[vdW-DF-cx] KAg2PS4 (#121): formation enthalpy = -0.49 eV atom⁻¹
[revPBE] Hg3AsS4Br (#186) (remark: it relaxed far from the starting structure): formation enthalpy = -0.14 eV atom⁻¹
[HSE06] alpha-ThSi2-type LaSi2 (I41/amd): formation enthalpy = -0.70 eV atom⁻¹; vs lab value: formation enthalpy = -44.4 kcal/mol, or -0.642 eV/atom (298 K)
[MACE-MPA-0 (a learned potential that was trained on PBE), at its own relaxed structure and not DFT's] β-Ti3Au: formation enthalpy = -0.36 eV atom⁻¹